Computed values

[r2SCAN meta-GGA] amorphous In-Ga-O with In:Ga = 1:5, O atom (neighbours Ga at 1.85 Å (which has 4 O), Ga at 1.90 Å (3 O), Ga at 1.96 Å (5 O); 3.2 Å from the defect) at an O vacancy holding one H (charge 0; as H on metal; the missing O was bonded to 1 In and 3 Ga; nearest metals Ga at 1.9 Å, Ga at 2.1 Å, In at 2.3 Å, Ga at 2.3 Å and In at 3.5 Å) (remark: not checked against measurements; a learned potential made the glass; it may ionize in a larger cell; this form is never the stable one in HSE06): ¹⁷O isotropic hyperfine coupling constant = -109 MHz, smallest-magnitude principal value of the ¹⁷O hyperfine tensor = -100 MHz, ¹⁷O hyperfine coupling Ayy (intermediate-magnitude principal value) = -101 MHz, ¹⁷O hyperfine principal value (largest in magnitude) = -127 MHz
[r2SCAN + a Boltzmann size-effect model] orthorhombic GeMgNi (Pnma), (010) single crystal, in-plane transport perpendicular to [100], fully diffuse surface scattering (p = 0) (remark: not checked against measurements; its bulk resistivity comes from a calculation that missed its lab check): film resistivity ρ at t = 5 nm, T = 295 K = 30.3 uOhm cm, film resistivity ρ at t = 10 nm, T = 295 K = 24.4 uOhm cm, film resistivity ρ at t = 20 nm, T = 295 K = 20.9 uOhm cm
[TASK on r2SCAN geometries] ZnO (P63mc) with Mo on 2.08% of the Zn sites (8.8×10²⁰ cm⁻³), periodic array of neutral dopants, at the undoped r2SCAN lattice, no spin-orbit coupling (remark: not checked against measurements; the Fermi level is uncertain): εF − εc = 1.380 eV
[r2SCAN-D4/SMD//B3LYP-D4 with no outer waters and a literature proton hydration energy] [In(NH₃)₃(H₂O)₃]3+ = [In(NH₃)₃(OH)(H₂O)₂]2+ + H+ (aqueous) (remark: the same calculation in ωB97M-V/SMD missed its lab check; the method's mean absolute error on like measurements is 4.0 log units): ionisation constant pKa at 25 °C = 2.4
[HSE06 hybrid DFT] hexagonal Os₂Zr (P6₃/mmc), geometry optimized at the r²SCAN level: areal ballistic conductance for transport normal to the (0001) plane = 0.547 ×10¹⁵ S/m², areal ballistic conductance for transport normal to the (101̄0) plane = 0.376 ×10¹⁵ S/m², areal ballistic conductance for transport normal to the (112̄0) plane = 0.381 ×10¹⁵ S/m², areal ballistic conductance for transport normal to the (101̄1) plane = 0.434 ×10¹⁵ S/m²
[scalar-relativistic LDA] single gas-phase pair of neutral N and As atoms, zero of energy at infinitely separated atoms, lowest electronic state obtained (remark: not checked against measurements): interaction energy at a separation of 0.4 Å = 915.3 eV, interaction energy at a separation of 0.45 Å = 650.3 eV, interaction energy at a separation of 0.5 Å = 473.1 eV, interaction energy at a separation of 0.6 Å = 265.8 eV, interaction energy at a separation of 0.7 Å = 159.1 eV, interaction energy at a separation of 0.8 Å = 96.32 eV
[optB88-vdW//r2SCAN+rVV10] H-terminated Si₀.₅Ge₀.₅(100)-(2×1) (one H per dimer atom), reaction Ge-H* + Si2H6 → Ge-SiH2(SiH3)* + H2, 1.22 nm² surface unit cell (remark: not checked against measurements; one random arrangement of the alloy): ΔE_rxn (separated reactants → adsorbed products) = -0.62 eV, reaction energy to the fully separated products, referenced to the separated reactants = -0.58 eV, desorption energy of the gaseous by-product = 0.04 eV
[rev-vdW-DF2] SiFI₃ on Si-terminated MnP-type RhSi(011), axes b < a < c (remark: this method missed its lab check; some starts fell apart, so it may be short-lived): adsorption energy ΔE_ads (exothermic negative) = -0.88 eV, formation energy with HF(g), SiH₄(g), HI(g) and H₂(g) as reference species = -4.05 eV
[PBEsol + Landauer transport] substitutional Co (Si site) at the (110) twin boundary of NiSi in the MnP structure, 2.94 solute atoms/nm² (remark: the same calculation in r2SCAN missed its lab check on pure metals' clean boundaries; what a magnetic solute adds depends strongly on the functional; may not be converged): ΔγGB (specific resistance change from the clean GB) = 0.45 fΩ m², resistance-area product = 1.60 fΩ m², electron reflection coefficient R (mean) = 49.6 %, area-normalized Landauer conductance = 0.3105 ×10¹⁵ S/m²
[harmonic transition-state theory on optB88-vdW//rev-vdW-DF2] the reaction CH2CN* + O* → CHCN* + OH* on Co(0001) (remark: the same calculation in rev-vdW-DF2 missed its lab check on barriers): base-10 logarithm of the per-site forward rate constant in s⁻¹ at 200 °C and unit coverages = 0.5, base-10 logarithm of the per-site forward rate constant in s⁻¹ at 300 °C and unit coverages = 2.6, base-10 logarithm of the per-site forward rate constant in s⁻¹ at 400 °C and unit coverages = 4.1, log10 of the reverse rate constant in s⁻¹ at 300 °C, per site at unit coverages = 6.6
[ωB97M-V/SMD//B3LYP-D4] second transition state in the aqueous oxidation of the Si-Si bond of SiH(OH)-Si on an edge of a ten-atom cage cut from silicon and capped with H, as on a (100) face (a cluster model of silicon) by peracetic acid, 3 further explicit waters, etchant at 1 mol/L, multistep oxidation; at this point: 2 Si-O bonds form, Si-Si breaks and O-O breaks: WBI of the Si–Si bond to the leaving group = 0.71, IAO-derived charge of the silicon center = 0.81 e, IAO charge on the leaving Si = 0.07 e, WBI(Si–O, forming) = 0.06
[r2SCAN-D4//ωB97X-D3(BJ)] ionizing collision of an electron with a free SiF₂Br molecule producing SiFBr + F⁺ + 2e (remark: not checked against measurements): thermochemical threshold at 0 K = 22.38 eV
[r2SCAN+rVV10] a-SiO₂ (4.1 OH/nm²), N atom (in C4H12NSi; bonded to H, C and Si; accepting an H bond from O) of the adsorbed product of the step O-H* + SiH2(NHtBu)2 → O-SiH2(NHtBu)* + tBuNH2, adsorbate coverage of 0.69 per nm² (remark: one small patch, and a learned potential made the glass; the surface is metastable, as it has a lower form; the product may have lower forms): length of the N–H bond = 1.02 Å, length of the N–C bond = 1.50 Å, length of the N–Si bond = 1.75 Å, accepted H-bond length (H···acceptor, O donor) = 1.73 Å, height above the topmost non-hydrogen atom of the adsorbate-free surface = -0.1 Å
[a mean-field microkinetic model on rev-vdW-DF2 (worse than guessing on published processes)] thermal ALD of Ni2Si on Ni-terminated δ-Ni2Si(100) (axes b < a < c) from Ni(Me-amd)2, then Si2H6, doses: 10 Pa for 2 s then 100 Pa for 10 s, with 5 s purges, Me-amd: N,N'-dimethylacetamidinate (remark: this model missed its lab check; growth from the precursor alone may be false; the precursor already loosens a ligand as it lands; the model has no sink for the precursor's carbon, so any that stays limits growth; saturation is unsure, as dense layers rebuild the surface; by-products leave only because the model's crowding weakens their binding; unlimited, CVD-like growth from an endless supply of gas, off the film's composition, with solid C favoured): net growth per cycle (GPC) of Ni at 200 °C = 160000 atoms/nm², net growth per cycle (GPC) of Si at 200 °C = 310000 atoms/nm², net growth per cycle (GPC) of Ni at 300 °C = 140000 atoms/nm², net growth per cycle (GPC) of Si at 300 °C = 290000 atoms/nm², net growth per cycle (GPC) of Ni at 400 °C = 130000 atoms/nm², net growth per cycle (GPC) of Si at 400 °C = 270000 atoms/nm²
[HISS + one-dimensional multiphonon theory with HSE06 coupling] beta-silicon nitride, Ir interstitial defect (Irᵢ), N↑ − N↓ equivalent to 1 μB at q = -2 and 0 μB at q = -3, higher-lying local minimum at q = -2 (remark: one charge is never the lowest (negative U); the carrier changes its orbital on the way; the repulsion is overstated; depends on where the coupling is taken; such values missed their lab check badly, and real capture can be far faster): direct MPE electron capture cross section at 300 K (initial charge -2) = 1.9e-22 cm²
[PBE0-D3(BJ)/SMD//B3LYP-D4 with no outer waters] aqueous conversion of [BiF(OH)(H2O)3]⁺ (distorted square pyramidal, singlet) to [BiF(OH)(H2O)2]⁺ (seesaw, singlet), equation balanced using liquid H2O (remark: not checked against measurements): ΔG⦵ at 25 °C = 2.0 kJ mol⁻¹